Relaxed structures from a DFT study of interstitial Ni at the perfect basal screw dislocation in GaN (P63mc)

They can include metastable forms and reference structures, such as a clean host or a free molecule. Learned potentials proposed many of the starting structures, and made any amorphous part.

The defect in the dipole's cell (Ga288N288Ni, charge +2, net moment 2 μB), relaxed in r2SCAN:
577
Lattice="16.6421 -15.5336 1.5917 16.5744 15.5336 -1.592 0 0 12.7345" pbc="T T T"
N 23.276 7.418 -0.702
Ga 10.368 8.077 -0.623
N 12.208 7.451 -0.471
Ga 21.437 8.093 -0.518
N 21.442 10.041 -0.499
Ga 12.223 10.649 -0.484
N 21.444 4.841 -0.399
Ga 12.22 5.498 -0.412
N 17.743 7.453 -0.407
Ga 15.901 8.088 -0.397
N 15.906 10.038 -0.402
Ga 17.744 10.679 -0.398
N 15.908 4.861 -0.307
Ga 17.739 5.506 -0.316
N 17.74 12.628 -0.327
Ga 15.904 13.26 -0.302
N 12.202 2.265 -0.179
Ga 21.333 2.901 -0.164
N 17.721 2.267 -0.118
Ga 15.885 2.912 -0.135
N 23.049 2.064 0.029
N 15.92 -0.321 0.146
Ga 17.744 0.319 0.131
Ga 12.235 0.321 0.184
N 26.019 2.182 0.197
N 3.861 2.276 0.203
Ga 29.757 2.908 0.163
N 17.763 -2.91 0.336
Ga 15.922 -2.271 0.306
N 21.389 -0.391 0.257
N 12.244 -2.913 0.389
Ga 21.419 -2.328 0.446
N 10.426 -0.319 0.378
Ga 10.411 -2.261 0.53
Ga 23.19 0.168 0.543
N 10.405 -5.487 0.647
Ga 7.61 2.906 0.56
N 7.613 4.857 0.612
Ga 26.052 5.49 0.601
Ga 23.304 -4.861 0.673
N 23.294 -2.883 0.657
N 27.015 -5.496 0.946
Ga 6.702 -4.838 0.932
Ga 24.202 8.09 0.868
N 6.692 -2.889 0.96
N 24.213 4.834 0.997
Ga 9.443 5.489 0.969
N 9.431 7.446 0.955
Ga 27.039 -2.329 1.092
N 20.506 7.451 1.087
Ga 13.139 8.079 1.129
N 13.144 10.029 1.114
Ga 20.507 10.683 1.108
N 28.868 -2.933 1.203
Ga 4.857 -2.264 1.171
N 9.392 2.253 1.246
N 13.148 4.86 1.203
Ga 20.496 5.509 1.197
N 14.979 7.45 1.195
Ga 18.662 8.093 1.177
N 18.67 10.041 1.184
Ga 14.983 10.668 1.192
N 27.065 -0.371 1.272
Ga 6.646 0.356 1.313
Ga 24.042 2.953 1.344
N 18.665 4.865 1.283
Ga 14.981 5.5 1.27
N 14.982 12.619 1.274
Ga 18.665 13.267 1.272
N 4.839 -0.316 1.385
N 32.539 -0.323 1.444
Ga 28.878 0.304 1.411
Ga 13.13 2.912 1.404
Ga 1.155 0.326 1.472
N 14.964 2.269 1.47
N 20.418 2.255 1.456
Ga 18.605 2.917 1.468
N 15.003 -13.271 1.707
Ga 18.684 -12.613 1.743
Ga 14.991 0.32 1.72
N 28.778 2.254 1.727
N 13.169 -0.322 1.792
N 18.656 -0.331 1.759
Ga 20.467 0.315 1.794
Ga 4.796 2.928 1.835
N 18.697 -10.663 1.905
Ga 15.022 -10.032 1.906
N 15.003 -2.911 1.912
Ga 18.672 -2.281 1.928
Ga 26.963 2.911 1.899
N 13.181 -10.683 1.963
Ga 20.534 -10.023 1.997
N 15.006 -8.085 1.985
Ga 13.172 -7.442 2.049
Ga 18.689 -7.447 2.008
N 18.688 -5.497 2.005
Ga 15.006 -4.859 1.993
N 20.512 -2.925 2.045
Ga 13.166 -2.268 1.956
Ga 9.443 0.325 1.96
N 6.59 2.246 2.023
N 20.531 -8.073 2.098
N 13.168 -5.499 2.069
Ga 20.526 -4.877 2.091
N 24.281 -0.354 2.133
N 26.99 4.84 2.145
N 9.462 -8.1 2.212
N 9.461 -2.901 2.162
Ga 6.663 5.487 2.195
Ga 24.234 -7.457 2.308
N 24.238 -5.495 2.284
Ga 9.471 -4.845 2.251
Ga 24.247 -2.306 2.287
N 7.635 -5.496 2.498
Ga 26.081 -4.886 2.534
Ga 7.64 -2.247 2.542
N 23.266 7.455 2.489
N 26.071 -2.931 2.63
N 10.388 4.853 2.6
Ga 23.247 5.527 2.603
Ga 10.369 8.072 2.564
N 12.21 7.448 2.713
Ga 21.424 8.103 2.665
N 21.437 10.047 2.685
Ga 12.216 10.658 2.699
N 3.926 -2.902 2.761
Ga 29.793 -2.285 2.822
N 7.686 -0.307 2.754
Ga 26.049 0.299 2.837
Ga 10.376 2.909 2.836
N 21.425 4.865 2.79
Ga 12.22 5.496 2.771
N 17.742 7.456 2.777
Ga 15.9 8.088 2.786
N 15.906 10.038 2.781
Ga 17.744 10.679 2.784
N 23.132 2.221 2.923
N 15.903 4.863 2.877
Ga 17.734 5.509 2.868
N 17.742 12.628 2.856
Ga 15.907 13.261 2.88
N 2.082 -0.317 3.038
N 29.796 -0.33 2.98
Ga 3.906 0.341 3.025
N 12.202 2.265 3.005
Ga 21.335 2.917 3.01
Ga 31.624 0.317 3.054
N 17.699 2.268 3.078
Ga 15.871 2.914 3.054
N 17.758 -13.262 3.311
Ga 15.933 -12.621 3.312
N 15.91 -0.323 3.334
Ga 17.731 0.321 3.321
Ga 29.744 2.912 3.336
N 21.432 -0.335 3.43
Ga 12.235 0.321 3.368
N 3.862 2.276 3.386
N 15.937 -10.673 3.484
Ga 17.776 -10.028 3.502
N 17.756 -2.911 3.525
Ga 15.917 -2.272 3.492
N 25.967 2.248 3.465
N 21.463 -10.655 3.59
Ga 12.258 -10.032 3.575
N 12.235 -8.088 3.643
N 17.767 -8.079 3.593
Ga 15.93 -7.444 3.578
N 15.927 -5.497 3.586
Ga 17.764 -4.861 3.589
N 12.242 -2.916 3.572
Ga 21.445 -2.291 3.631
N 10.425 -0.319 3.561
Ga 23.238 0.316 3.582
Ga 21.462 -7.452 3.708
N 21.464 -5.498 3.696
Ga 12.242 -4.859 3.665
Ga 10.411 -2.26 3.712
Ga 7.61 2.906 3.745
Ga 10.4 -7.443 3.792
N 10.401 -5.498 3.825
N 7.613 4.856 3.797
Ga 26.052 5.507 3.786
N 23.301 -8.09 3.879
Ga 23.3 -4.871 3.861
N 23.287 -2.911 3.852
N 27.017 -5.507 4.134
Ga 6.7 -4.84 4.113
N 6.692 -2.89 4.142
N 9.432 7.442 4.141
Ga 24.205 8.108 4.054
N 24.224 4.861 4.164
Ga 9.444 5.487 4.153
Ga 27.028 -2.287 4.253
Ga 24.204 2.922 4.284
N 20.501 7.462 4.274
Ga 13.138 8.081 4.311
N 13.143 10.032 4.295
Ga 20.505 10.687 4.293
N 28.858 -2.923 4.384
Ga 4.857 -2.266 4.353
N 27.041 -0.33 4.395
N 9.392 2.253 4.43
N 13.146 4.86 4.388
Ga 20.486 5.52 4.381
N 14.978 7.452 4.379
Ga 18.658 8.098 4.362
N 18.668 10.045 4.368
Ga 14.983 10.67 4.374
Ga 6.646 0.356 4.496
N 18.659 4.869 4.468
Ga 14.979 5.502 4.455
N 14.983 12.621 4.456
Ga 18.664 13.269 4.455
N 4.84 -0.317 4.568
N 32.546 -0.322 4.626
Ga 28.863 0.307 4.579
N 20.43 2.266 4.625
Ga 13.126 2.913 4.59
Ga 18.61 2.92 4.647
Ga 1.159 0.327 4.654
N 14.958 2.269 4.66
N 14.995 -13.268 4.882
Ga 18.685 -12.612 4.924
N 18.668 -0.324 4.937
Ga 14.985 0.321 4.907
N 28.815 2.256 4.917
N 13.165 -0.322 4.976
Ga 20.482 0.328 4.964
Ga 4.797 2.928 5.019
Ga 27.009 2.919 5.048
N 13.177 -10.68 5.141
N 18.698 -10.663 5.087
Ga 15.019 -10.031 5.086
N 15.001 -2.911 5.098
Ga 13.164 -2.269 5.139
Ga 18.677 -2.276 5.109
Ga 9.443 0.326 5.143
Ga 20.535 -10.023 5.181
N 15.004 -8.084 5.167
Ga 13.169 -7.443 5.228
Ga 18.692 -7.443 5.192
N 18.692 -5.492 5.189
Ga 15.004 -4.859 5.176
N 20.52 -2.907 5.223
N 6.59 2.245 5.207
N 20.531 -8.074 5.284
N 13.166 -5.499 5.25
Ga 20.53 -4.863 5.27
N 9.463 -2.899 5.344
N 24.294 -0.325 5.253
N 27.002 4.853 5.326
N 9.463 -8.085 5.397
Ga 9.473 -4.843 5.43
Ga 24.247 -2.281 5.445
Ga 6.663 5.489 5.379
Ga 24.237 -7.457 5.493
N 24.243 -5.497 5.47
N 7.635 -5.483 5.683
Ga 26.083 -4.872 5.71
Ga 7.641 -2.247 5.723
Ga 23.257 5.526 5.748
N 23.268 7.462 5.668
Ga 10.369 8.076 5.745
N 26.073 -2.914 5.8
N 10.389 4.854 5.786
Ga 21.426 8.109 5.848
N 3.926 -2.898 5.944
N 7.686 -0.306 5.937
N 23.165 2.22 5.928
N 12.21 7.45 5.896
N 21.438 10.053 5.869
Ga 12.218 10.659 5.88
Ga 29.792 -2.283 5.999
Ga 26.067 0.301 5.982
Ga 10.375 2.91 6.022
N 21.432 4.88 5.97
Ga 12.22 5.498 5.956
N 17.74 7.458 5.962
Ga 15.898 8.09 5.971
N 15.905 10.039 5.964
Ga 17.743 10.681 5.968
N 17.741 12.63 6.039
N 15.902 4.863 6.061
Ga 17.731 5.511 6.052
Ga 15.906 13.261 6.063
N 2.082 -0.316 6.222
N 29.796 -0.33 6.15
Ga 3.907 0.343 6.208
Ga 31.626 0.316 6.232
N 12.201 2.266 6.192
Ga 15.876 2.915 6.237
Ga 21.373 2.933 6.154
N 17.707 2.271 6.259
N 17.76 -13.261 6.491
Ga 15.936 -12.619 6.488
N 15.915 -0.321 6.516
Ga 17.736 0.324 6.5
Ga 29.776 2.914 6.509
N 21.442 -0.319 6.605
Ga 12.235 0.322 6.553
N 3.862 2.277 6.569
N 26.023 2.255 6.638
N 15.938 -10.671 6.663
Ga 17.777 -10.026 6.684
N 17.76 -2.907 6.707
Ga 15.919 -2.27 6.674
N 10.425 -0.317 6.745
Ga 23.243 0.337 6.683
N 21.464 -10.655 6.774
Ga 12.265 -10.024 6.757
N 12.24 -8.081 6.827
N 17.768 -8.077 6.775
Ga 15.931 -7.442 6.759
N 15.928 -5.494 6.769
Ga 12.245 -4.856 6.848
Ga 17.766 -4.858 6.771
N 12.243 -2.913 6.757
Ga 21.453 -2.279 6.809
Ga 21.463 -7.446 6.89
N 21.468 -5.489 6.876
Ga 10.412 -2.257 6.895
Ga 7.609 2.907 6.929
Ga 10.407 -7.432 6.971
N 10.404 -5.489 7.008
Ga 23.305 -4.858 7.038
N 23.296 -2.894 7.027
N 7.613 4.858 6.981
Ga 26.073 5.526 6.957
N 23.301 -8.088 7.063
Ga 24.266 2.949 7.229
Ga 24.21 8.127 7.225
N 27.017 -5.502 7.313
Ga 6.7 -4.829 7.296
N 6.691 -2.882 7.326
N 24.234 4.877 7.324
Ga 9.443 5.491 7.337
N 9.431 7.447 7.324
Ga 27.033 -2.288 7.419
Ga 4.856 -2.261 7.537
N 20.5 7.468 7.456
Ga 13.139 8.081 7.494
Ga 18.657 8.101 7.545
N 13.144 10.032 7.477
Ga 20.504 10.693 7.476
N 28.861 -2.922 7.565
N 27.054 -0.33 7.556
N 9.391 2.254 7.615
N 13.148 4.861 7.572
N 18.662 4.871 7.649
Ga 14.981 5.502 7.64
Ga 20.484 5.526 7.556
N 14.979 7.452 7.564
N 18.667 10.047 7.552
Ga 14.984 10.669 7.558
N 14.984 12.62 7.64
Ga 18.662 13.271 7.64
Ga 6.645 0.357 7.68
N 4.839 -0.314 7.753
N 32.545 -0.321 7.808
Ga 1.159 0.328 7.837
Ga 28.878 0.303 7.75
N 14.964 2.271 7.845
N 20.458 2.28 7.789
Ga 13.13 2.914 7.775
Ga 18.626 2.923 7.821
N 15.017 -13.269 8.064
Ga 18.685 -12.611 8.106
N 18.675 -0.32 8.116
Ga 14.991 0.322 8.09
Ga 20.482 0.342 8.133
N 28.859 2.252 8.09
N 13.169 -0.319 8.16
Ga 4.795 2.929 8.202
Ga 27.075 2.922 8.184
N 13.187 -10.676 8.321
N 18.698 -10.661 8.27
Ga 15.026 -10.027 8.269
N 15.003 -2.908 8.28
Ga 13.166 -2.266 8.322
Ga 18.682 -2.273 8.29
Ga 9.443 0.326 8.328
Ga 20.535 -10.021 8.364
N 15.008 -8.081 8.35
Ga 13.175 -7.437 8.41
Ga 18.693 -7.441 8.374
N 13.169 -5.494 8.434
N 18.695 -5.489 8.372
Ga 15.007 -4.856 8.359
Ga 20.533 -4.859 8.45
N 20.528 -2.901 8.401
N 24.307 -0.313 8.425
N 6.589 2.247 8.391
N 20.532 -8.071 8.466
N 9.464 -2.891 8.527
N 27.014 4.855 8.5
N 9.469 -8.071 8.581
Ga 9.476 -4.833 8.611
Ga 24.253 -2.271 8.619
Ga 6.663 5.49 8.562
Ga 24.236 -7.451 8.675
N 24.242 -5.487 8.652
N 23.266 7.502 8.836
N 7.639 -5.469 8.864
Ga 26.084 -4.87 8.888
Ga 7.64 -2.245 8.909
Ga 23.236 5.59 8.886
Ga 10.368 8.079 8.929
N 26.076 -2.91 8.973
N 23.166 2.249 9.049
N 10.388 4.855 8.968
Ga 21.417 8.121 9.031
N 3.925 -2.894 9.128
N 7.685 -0.305 9.123
Ga 26.084 0.282 9.133
N 21.438 4.896 9.148
Ga 12.219 5.499 9.139
N 12.208 7.452 9.079
N 17.743 7.457 9.147
N 15.906 10.039 9.149
N 21.434 10.06 9.053
Ga 12.222 10.654 9.065
Ga 29.794 -2.286 9.181
Ga 10.375 2.911 9.205
N 15.909 4.863 9.245
Ga 17.739 5.509 9.238
Ga 15.901 8.089 9.155
Ga 17.744 10.681 9.153
N 17.74 12.63 9.225
Ga 15.904 13.261 9.248
N 29.798 -0.332 9.332
Ga 21.377 2.957 9.331
N 2.079 -0.314 9.407
Ga 3.905 0.343 9.393
Ga 31.629 0.317 9.415
N 12.201 2.266 9.374
N 17.726 2.271 9.439
Ga 15.888 2.914 9.42
N 17.765 -13.26 9.676
Ga 15.941 -12.619 9.674
N 15.923 -0.319 9.699
Ga 12.235 0.322 9.736
Ga 17.747 0.323 9.684
Ga 29.78 2.917 9.7
N 15.939 -10.671 9.848
N 21.439 -0.315 9.778
Ga 23.206 0.38 9.782
N 26.097 2.242 9.782
N 3.862 2.277 9.754
Ga 12.28 -10.019 9.936
Ga 17.778 -10.026 9.868
Ga 15.932 -7.441 9.943
N 12.245 -2.909 9.94
N 17.762 -2.906 9.887
Ga 15.922 -2.269 9.857
N 10.426 -0.317 9.93
N 21.463 -10.653 9.957
N 12.245 -8.077 10.009
N 17.769 -8.077 9.957
N 15.929 -5.493 9.952
Ga 12.249 -4.85 10.032
Ga 17.767 -4.857 9.954
Ga 21.455 -2.279 9.991
Ga 24.45 3.209 9.962
Ga 10.416 -7.412 10.149
Ga 21.465 -7.446 10.071
N 21.473 -5.487 10.056
Ga 10.412 -2.258 10.081
Ga 7.609 2.907 10.111
Ga 26.126 5.58 10.137
N 23.303 -8.086 10.246
N 10.407 -5.477 10.19
Ga 23.309 -4.853 10.222
N 23.307 -2.872 10.212
N 7.613 4.858 10.164
N 24.26 4.987 10.443
Ga 24.206 8.103 10.424
N 27.015 -5.494 10.498
Ga 6.701 -4.834 10.483
N 6.692 -2.886 10.511
Ga 9.443 5.49 10.519
N 9.431 7.448 10.506
Ga 27.041 -2.31 10.591
N 20.507 7.46 10.641
N 28.866 -2.928 10.749
Ga 4.856 -2.264 10.722
N 27.06 -0.351 10.727
Ga 20.5 5.518 10.75
N 14.98 7.45 10.747
Ga 13.139 8.079 10.678
Ga 18.662 8.097 10.731
N 13.145 10.029 10.662
N 18.669 10.044 10.736
Ga 14.984 10.669 10.742
Ga 20.506 10.688 10.665
N 9.39 2.254 10.797
N 13.149 4.861 10.754
N 18.675 4.865 10.834
Ga 14.982 5.5 10.822
N 14.98 12.621 10.825
Ga 18.663 13.269 10.824
N 4.838 -0.315 10.937
Ga 28.888 0.305 10.929
Ga 6.645 0.356 10.864
N 32.539 -0.322 10.996
Ga 1.155 0.327 11.024
N 14.965 2.27 11.023
N 20.491 2.263 10.975
Ga 13.131 2.913 10.956
Ga 18.643 2.915 11.008
N 15.02 -13.269 11.251
Ga 18.684 -12.612 11.293
N 13.171 -0.32 11.343
N 18.684 -0.322 11.3
Ga 14.992 0.322 11.272
Ga 20.506 0.317 11.338
N 28.849 2.251 11.276
Ga 4.795 2.928 11.386
Ga 27.067 2.927 11.416
N 13.185 -10.675 11.509
N 18.697 -10.662 11.455
Ga 15.027 -10.028 11.455
Ga 20.535 -10.021 11.547
N 15.008 -8.082 11.535
Ga 15.007 -4.857 11.543
N 15.004 -2.909 11.463
Ga 13.167 -2.266 11.507
Ga 18.68 -2.276 11.472
Ga 9.443 0.326 11.512
N 20.532 -8.07 11.648
Ga 13.174 -7.438 11.598
Ga 18.691 -7.445 11.558
N 13.168 -5.495 11.619
N 18.691 -5.495 11.554
Ga 20.529 -4.873 11.628
N 20.52 -2.92 11.569
N 6.589 2.246 11.574
N 9.462 -2.899 11.713
N 24.29 -0.245 11.698
Ni 24.541 1.755 11.731
N 27.001 4.851 11.691
Ga 6.663 5.489 11.745
N 9.485 -8.04 11.76
N 24.243 -5.484 11.835
Ga 9.474 -4.843 11.801
Ga 24.249 -2.286 11.813
Ga 24.236 -7.452 11.858
N 7.635 -5.486 12.053
Ga 26.083 -4.868 12.077
Ga 7.641 -2.247 12.093
Ga 23.271 5.466 12.125
N 26.078 -2.889 12.165
N 10.388 4.855 12.151
N 3.925 -2.898 12.314
N 7.685 -0.306 12.306
Ga 29.789 -2.286 12.369
Ga 26.22 0.14 12.392
Ga 10.376 2.91 12.387
N 29.781 -0.33 12.527
N 2.08 -0.316 12.59
Ga 3.905 0.342 12.576
Ga 31.619 0.314 12.604
N 17.76 -13.261 12.863
Ga 15.935 -12.622 12.865
N 15.937 -10.674 13.035
N 21.463 -10.654 13.141
Ga 12.276 -10.023 13.131
Ga 17.776 -10.028 13.053
N 17.767 -8.08 13.142
Ga 15.93 -7.443 13.129
N 15.928 -5.495 13.136
Ga 17.766 -4.861 13.138
N 12.242 -8.082 13.196
N 21.466 -5.488 13.243
Ga 12.246 -4.855 13.218
Ga 21.463 -7.447 13.257
N 23.301 -8.087 13.427
Ga 10.411 -7.426 13.354
